Calculated properties

Task: estimate the DFT (r2SCAN) result for monoclinic RbNa2GeF8 (space group P2/m).
Answer: formation energy per atom -2.7 eV atom⁻¹

Task: estimate the r²SCAN + SOC result for C8H20N2O2Sn (space group Aea2).
Answer: spin splitting of the valence band 0.00 meV, spin-splitting coefficient αVB 0.05 eV Å, conduction-band spin splitting 0.00 meV and conduction band spin splitting parameter αc 0.05 eV Å